DFT results

We ran BEEF-vdW on Hg3Cd3MgS7 (space group Cm, #8) (remark: doubtful: it includes the strain energy of another functional's geometry) and found that its formation enthalpy is -0.52 eV atom⁻¹.

When Mn2EuAs2 (space group P-3m1, #164) is calculated with HSE06, the DOS near E_F (about ±0.4 eV) is 0.097 states/eV per atom and the maximum site-projected spin moment is 6.875 μB.

When AgPt (space group R-3m, #166) is calculated with GGA-PBEsol, the formation enthalpy is -0.01 eV atom⁻¹.

When substitutional Pd on the Sc site in thortveitite-type Sc2Si2O7 (16.7% Pd) is calculated with r²SCAN, the total spin moment per cell is 1 μB and the maximum site-projected spin moment is 0.647 μB.

We ran r²SCAN on substitutional Co on the Si site (site 3 of 5) in ordered Sn0.2Si0.8 (space group I-4m2, #119) (6.25% Co) and found that its a-axis length is 3.981 Å, its unit-cell edge length c is 28.06 Å, its ⟨d⟩ from the doped site to its 4 NNs is 2.338 Å and its ΔV_atom/V_atom is -2.079 %.

When the (11-20) surface of PtSeTe (space group P3m1) (5.9 Å film) is calculated with GGA-PBEsol, the mean nearest-neighbor separation is 2.510 Å, the z_max − z_min of the slab's atomic positions is 3.738 Å and the shortest interatomic contact is 2.427 Å.

We ran BLYP on substitutional Se on the P site in Ti4P3 (space group I-43d, #220) (1 in 12) (remark: doubtful: it includes the strain energy of another functional's geometry) and found that its energy of substitution is 0.80 eV.

We ran vdW-DF-C09 on the (001) surface of SrMg4Ag2 (space group P42/mnm) (11.4 Å film) (remark: doubtful: it includes the strain energy of another functional's geometry) and found that its surface energy per unit area is 1.07 J m⁻².

We ran HSE06 on the (100) surface of ZnTe (space group P42/mnm) (7.4 Å film) and found that its theoretical lowest direct bandgap is 1.726 eV. Measurements on bulk ZnTe (F-43m) find a band gap of 2.3 eV (300 K).

When Se substituting for Zn in wurtzite ZnO (space group P63mc) (1 in 18) is calculated with HSE06, the a-axis length is 3.263 Å, the unit-cell edge length c is 5.309 Å, the ⟨d⟩ from the doped site to its 4 NNs is 2.238 Å and the ΔV_atom/V_atom is 2.521 %.

When BiHg4KAs2 (space group P4mm, #99) is calculated with HSE06, the DOS near E_F (about ±0.4 eV) is 0.265 states/eV per atom.

When substitutional Gd on the Sr site in CuSr2O3 (space group Immm, #71) (1 in 10) is calculated with r²SCAN (remark: doubtful: it includes the strain energy of another functional's geometry), the energy of substitution is -1.80 eV.

When RuCaAsF (space group P4/nmm, #129) is calculated with GAM, the theoretical E_g is 0.00 eV.

We ran HSE06 on the Zn6Au8Pd (0001) surface (space group R-3, #148) (10.6 Å film) and found that its theoretical E_g is 0.00 eV.

We ran GGA-PBEsol on a neutral Pt antisite on the Al site (11-fold site) in Al3Pt2 (space group P-3m1, #164) (45-atom cell, Pt-rich) and found that its E_f is -0.06 eV.

We ran SCAN on TiInAg3Se4 (space group P-43m, #215) and found that its m_h* (harmonic average over directions) is 0.607 mₑ.